{"compound": "SnGeSSe3", "space_group": "P3m1", "system": "neutral Se-on-Sn antisite, 24-atom cell, from the pure elements", "method": "r2SCAN+D3(BJ)", "remark": "doubtful: it includes the strain energy of another functional's geometry", "defect formation energy [eV]": 1.8}